Simulation summary

formula; space group; system; method; remark; result
GaP; F4̄3m; interstitial Cu at the antiphase boundary on (110), after sliding along the fault plane away from the ideal configuration, defect charge +1, its most favorable bulk site taken as zero; PBEsol on rescaled r2SCAN geometries (VASP); not checked against measurements; "segregation energy at a site with 3 phosphorus and 2 gallium neighbours, 1.6 Å from the fault centre 0.029 eV; relative energy of the site adjacent to 4 phosphorus atoms at a distance of 4.9 Å from the middle of the fault -0.023 eV"
Ge; P63/mmc; In on Ge's site at the I3 (T2) stacking fault on (0001), charge -1, relative to its site in the bulk; HSE06 on r2SCAN geometries (VASP); not checked against measurements; "site energy at 1.2 Å from the fault center (hexagonal stacking) 0.005 eV; segregation energy in a cubic-stacked layer 2.1 Å from the fault centre 0.030 eV"
Si; P63/mmc; S on Si's site at the I3 (T2) stacking fault on (0001), charge 0, relative to its site in the bulk; HSE06 on r2SCAN geometries (VASP); not checked against measurements; "site energy at 1.2 Å from the fault center (hexagonal stacking) 0.118 eV; segregation energy in a cubic-stacked layer 2.0 Å from the fault centre -0.008 eV"
SiC; F4̄3m; Pb on Si's site at the intrinsic stacking fault on (111), 0 charge state, referenced to the corresponding site in the bulk; PBEsol on rescaled r2SCAN geometries (VASP); not checked against measurements; "site energy ΔE in a hexagonal (h) stacking environment, 0.3 Å from the centre of the planar defect towards the cation-terminated face -0.006 eV; E_site (hexagonal stacking, 2.2 Å from the fault midplane toward the anion face) -0.038 eV"
GaAs; F4̄3m; Se on As's site at the antiphase boundary on (110), boundary with a lateral offset from the ideal structure, +1 charge state, energy at its bulk site set to zero; r2SCAN (VASP); not checked against measurements; "segregation energy at a site with 1 arsenic and 3 gallium neighbours, 1.1 Å from the fault centre 0.387 eV; relative energy of the site adjacent to 4 gallium atoms at a distance of 3.0 Å from the middle of the fault -0.042 eV; relative energy of the site adjacent to 4 gallium atoms at a distance of 5.0 Å from the middle of the fault 0.006 eV; relative energy of the site adjacent to 4 gallium atoms at a distance of 7.0 Å from the middle of the fault -0.011 eV"
InP; F4̄3m; C on P's site at the intrinsic stacking fault on (111), net charge -1, measured from its energy in the bulk on whichever side of the polar fault is lower in energy; HSE06 on r2SCAN geometries (VASP); "not checked against measurements; uncertain by about 0.005 eV from the potential step across the fault"; "E_site (hexagonal stacking, 0.4 Å from the fault midplane toward the anion face) 0.029 eV; site energy ΔE in a hexagonal (h) stacking environment, 3.0 Å from the centre of the planar defect towards the cation-terminated face 0.037 eV; segregation energy E_seg (negative if favorable) in locally cubic stacking, 3.9 Å from the fault center on the anion-face side 0.006 eV"
Cu; Fm3̄m; solute Sn on the (100) surface, unreconstructed vicinal (9 1̄ 1) surface, steps along [011], terrace width 11.4 Å, one Sn per 7.6 Å of step length, relative to Sn substituting for a surface-layer Cu atom at the terrace center; r2SCAN+rVV10 on rescaled PBEsol geometries; not checked against measurements; "substitutional site energy at a step-edge Cu position -0.11 eV; substitutional site energy at a surface-layer Cu position at the step bottom 0.40 eV; energy of the adatom site at the step, with the extra Cu atom at its bulk chemical potential 0.11 eV; energy of the terrace adatom site, with the extra Cu atom at its bulk chemical potential 0.50 eV"
InAs; F4̄3m; Mg on In's site at the intrinsic stacking fault on (111), net charge -1, measured from its energy in the bulk on whichever side of the polar fault is lower in energy; HSE06 on r2SCAN geometries (VASP); "not checked against measurements; uncertain by about 0.005 eV from the potential step across the fault"; "site energy ΔE in a hexagonal (h) stacking environment, 0.4 Å from the centre of the planar defect towards the cation-terminated face 0.007 eV; E_site (hexagonal stacking, 3.1 Å from the fault midplane toward the anion face) -0.006 eV"
Al; Fm3̄m; interstitial F at the intrinsic stacking fault on (111), vs. its ground-state site in the bulk crystal; PBEsol on rescaled r2SCAN geometries (VASP); not checked against measurements; relative energy of the site adjacent to 4 aluminum atoms at a distance of 2.9 Å from the middle of the fault -0.013 eV
Ag; Fm3̄m; Li on Ag's site at the intrinsic stacking fault on (111), relative to the bulk site; r2SCAN (VASP); not checked against measurements; "site energy at 1.2 Å from the fault center (hexagonal stacking) -0.005 eV; segregation energy in a cubic-stacked layer 3.6 Å from the fault centre 0.001 eV; segregation energy in a cubic-stacked layer 5.9 Å from the fault centre 0.001 eV; segregation energy in a cubic-stacked layer 10.7 Å from the fault centre 0.000 eV"
AlN; F4̄3m; Si on Al's site at the intrinsic stacking fault on (111), net charge +1, measured from its energy in the bulk on whichever side of the polar fault is lower in energy; r2SCAN (VASP); "not checked against measurements; uncertain by about 0.02 eV from the potential step across the fault"; "site energy ΔE in a hexagonal (h) stacking environment, 0.3 Å from the centre of the planar defect towards the cation-terminated face 0.264 eV; E_site (hexagonal stacking, 2.2 Å from the fault midplane toward the anion face) 0.454 eV; E_seg (cubic stacking, 2.8 Å from the fault midplane toward the cation face) 0.058 eV; segregation energy E_seg (negative if favorable) in locally cubic stacking, 4.7 Å from the fault center on the anion-face side 0.508 eV; segregation energy E_seg (negative if favorable) in locally cubic stacking, 12.3 Å from the fault center on the anion-face side 0.514 eV"
Ru; Fm3̄m; Cd on Ru's site at the intrinsic stacking fault on (111), relative to the bulk site; RPBE on rescaled r2SCAN geometries (VASP); "not checked against measurements; the reference site may not be converged"; "site energy at 1.1 Å from the fault center (hexagonal stacking) 0.707 eV; segregation energy in a cubic-stacked layer 3.2 Å from the fault centre 0.154 eV; segregation energy in a cubic-stacked layer 5.4 Å from the fault centre -0.093 eV"
Al₃Sc; Pm3̄m; Ta on Sc's site at the coherent twin boundary on (111), mirror-type twin boundary, with respect to the same species on its bulk site; RPBE on rescaled r2SCAN geometries (VASP); "not checked against measurements; the reference site may not be converged"; "relative energy of the site adjacent to 12 aluminum atoms at a distance of 0.0 Å from the middle of the fault 0.077 eV; relative energy of the site adjacent to 12 aluminum atoms at a distance of 2.3 Å from the middle of the fault 0.008 eV"
CdSe; P6₃mc; Be on Cd's site at the I2 stacking fault on (0001), 0 charge state, referenced to the corresponding site in the bulk; r2SCAN (VASP); not checked against measurements; "E_seg (cubic stacking, 0.4 Å from the fault midplane toward the cation face) -0.009 eV; segregation energy E_seg (negative if favorable) in locally cubic stacking, 3.1 Å from the fault center on the anion-face side -0.019 eV; site energy ΔE in a hexagonal (h) stacking environment, 4.0 Å from the centre of the planar defect towards the cation-terminated face 0.007 eV; site energy ΔE in a hexagonal (h) stacking environment, 11.1 Å from the centre of the planar defect towards the cation-terminated face 0.000 eV"
Rh; Fm3̄m; solute Ni on the (111) surface, (332) vicinal, no reconstruction, step B (close-packed, triangular microfacet), 12.3 Å terraces, 1 Ni/8.0 Å of step, vs. first-layer Ni_Rh at mid-terrace; GGA-PBEsol; not checked against measurements; "substitutional site energy at a step-edge Rh position -0.16 eV; substitutional site energy at a surface-layer Rh position at the step bottom 0.16 eV; energy of the adatom site at the step, with the extra Rh atom at its bulk chemical potential 0.23 eV; energy of the terrace adatom site, with the extra Rh atom at its bulk chemical potential 1.07 eV"
AlSb; F4̄3m; C on Al's site at the intrinsic stacking fault on (111), net charge +1, measured from its energy in the bulk on whichever side of the polar fault is lower in energy; r2SCAN (VASP); "not checked against measurements; uncertain by about 0.005 eV from the potential step across the fault"; "site energy ΔE in a hexagonal (h) stacking environment, 0.5 Å from the centre of the planar defect towards the cation-terminated face 0.018 eV; E_site (hexagonal stacking, 3.1 Å from the fault midplane toward the anion face) 0.054 eV; E_seg (cubic stacking, 4.0 Å from the fault midplane toward the cation face) -0.017 eV; E_seg (cubic stacking, 11.2 Å from the fault midplane toward the cation face) 0.001 eV"
Au; Fm3̄m; Pb on Au's site at the intrinsic stacking fault on (111), relative to the bulk site; PBEsol on rescaled r2SCAN geometries (VASP); not checked against measurements; "site energy at 1.2 Å from the fault center (hexagonal stacking) -0.132 eV; segregation energy in a cubic-stacked layer 3.6 Å from the fault centre -0.061 eV"
InSb; F4̄3m; As on In's site at the intrinsic stacking fault on (111), 0 charge state, referenced to the corresponding site in the bulk; HSE06 on r2SCAN geometries (VASP); "not checked against measurements; the reference site may not be converged"; "site energy ΔE in a hexagonal (h) stacking environment, 0.5 Å from the centre of the planar defect towards the cation-terminated face -0.029 eV; E_site (hexagonal stacking, 3.3 Å from the fault midplane toward the anion face) -0.005 eV"